{"compound": "Al vacancy in the near-interface region of SiO2 on polar-face Al0.25Ga0.75N", "system": "interface 2: N-polar Al0.25Ga0.75N(000-1) against SiO2, site 1.4 Å into Al0.25Ga0.75N with 4 N neighbours", "method": "hybrid DFT (HSE06)", "remark": "one site in one model; shallow levels aren't counted; the defect moves or rebonds away from this site; includes a wider rearrangement of the stack", "q(E_F = E_VBM), Al0.25Ga0.75N [e]": 3, "charge state with the lowest formation energy for E_F at the CBM of Al0.25Ga0.75N [e]": -3}
{"compound": "a Ga vacancy near the interface of Si3N4 on the polar faces of Al0.25Ga0.75N", "system": "5.8 Å into the Al0.25Ga0.75N from interface 1, the metal face, (0001), of Al0.25Ga0.75N against Si3N4, at a site bonded to 4 N", "method": "DFT (r2SCAN)", "remark": "one site in one model; shallow levels aren't counted; the defect moves or rebonds away from this site", "q(E_F = E_VBM), Al0.25Ga0.75N [e]": 3, "charge state with the lowest formation energy for E_F at the CBM of Al0.25Ga0.75N [e]": -3}
{"compound": "V_N–F complex near the Al2O3/Al0.25Ga0.75N(0001) interface", "system": "4.0 Å into the Al0.25Ga0.75N from its (0001) gallium-face interface with Al2O3 (interface 1)", "method": "DFT (r2SCAN)", "remark": "one site in one model; shallow levels aren't counted", "q(E_F = E_VBM), Al0.25Ga0.75N [e]": 2, "charge state with the lowest formation energy for E_F at the CBM of Al0.25Ga0.75N [e]": 0.00}